1. Sr3Mg6Si5 (space group P63/m): r²SCAN crystal density 2.78 g cm⁻³, E_hull (compound itself excluded from the hull) 75 meV/atom, cohesion energy 3.10 eV atom⁻¹
2. SnCoAg2S4 (space group I-4): r2SCAN+rVV10 crystal density 4.88 g cm⁻³, E_hull (compound itself excluded from the hull) 36 meV/atom, cohesion energy 3.76 eV atom⁻¹
3. Zn2Be5Cu2Ni5 (space group P4/mmm): r²SCAN crystal density 7.28 g cm⁻³, E_hull (compound itself excluded from the hull) 33 meV/atom, cohesion energy 4.10 eV atom⁻¹, electronic DOS g(EF) 0.29 per eV per atom
4. HgMg2As2 (space group Ibca): r2SCAN+rVV10 crystal density 5.47 g cm⁻³, E_hull (compound itself excluded from the hull) 103 meV/atom, cohesion energy 2.52 eV atom⁻¹
5. NdO3H3 (space group P63/m): r²SCAN crystal density 4.84 g cm⁻³, E_hull (compound itself excluded from the hull) -53 meV/atom; vs measured: density = 4920 kg/m³ (hexagonal)
6. GeNbOBr5 (space group Cm): r²SCAN crystal density 3.86 g cm⁻³, E_hull (compound itself excluded from the hull) 86 meV/atom, cohesion energy 3.61 eV atom⁻¹
7. Hf4N (space group Pm-3m): r²SCAN crystal density 13.32 g cm⁻³, E_hull (compound itself excluded from the hull) 82 meV/atom, cohesion energy 6.81 eV atom⁻¹, electronic DOS g(EF) 0.86 per eV per atom
8. RhSbSe (space group Pmn21): r²SCAN crystal density 8.09 g cm⁻³, E_hull (compound itself excluded from the hull) 13 meV/atom, cohesion energy 4.13 eV atom⁻¹, electronic DOS g(EF) 0.06 per eV per atom; vs measured: RhSbSe (pyrite-type derivative): density = 8.56 g/cm³ (298 K, ordered, X-ray density)
9. Li8Ag4BiSb3 (space group P-43m): r²SCAN crystal density 5.97 g cm⁻³, E_hull (compound itself excluded from the hull) 23 meV/atom, cohesion energy 2.60 eV atom⁻¹
10. CaHf2O2N2 (space group R-3m): rev-vdW-DF2 crystal density 7.57 g cm⁻³
11. WGa2N4 (space group R-3): r²SCAN crystal density 6.56 g cm⁻³, E_hull (compound itself excluded from the hull) 90 meV/atom, cohesion energy 5.17 eV atom⁻¹
12. Fe3N (space group C2221): r²SCAN crystal density 7.20 g cm⁻³, E_hull (compound itself excluded from the hull) 76 meV/atom, cohesion energy 4.71 eV atom⁻¹, electronic DOS g(EF) 0.44 per eV per atom; vs measured: Fe3N (P6322): density = 7.353 g/cm³ (X-ray density)